Calculated properties

Within r²SCAN, Ag2InGaS4 in I-4 is found to have a misfit strain for the best symmetry-preserving match to Ge(001) of 2.6 %, an epitaxial strain on Ge(001) (best simple symmetry-preserving lattice match) of 2.58 % and a lattice mismatch strain with Ge(001) at the best simple match of 2.6 %. Within r²SCAN, GdVO4 in I4_1/amd is found to have a misfit strain for the best symmetry-preserving match to Ge(001) of 11.2 %, a minimum matching area on Ge(001) within 2% lattice mismatch of 193 Å², an epitaxial strain on Ge(001) (best simple symmetry-preserving lattice match) of 11.2 % and a lattice mismatch strain with Ge(001) at the best simple match of 11.2 %.